At the rVV10 level, trigonal Pt3NbS8 in No. 164 (remark: doubtful: the cell and its end members may not have kept one structure) shows an alloy formation enthalpy from the P-3m1 parent compounds PtS2 and NbS2 of 96.37 meV atom⁻¹.
According to rev-vdW-DF2, NbPtS4 in P2/m (remark: doubtful: the cell and its end members may not have kept one structure) has an alloy formation enthalpy from the P-3m1 parent compounds PtS2 and NbS2 of 144.0 meV atom⁻¹.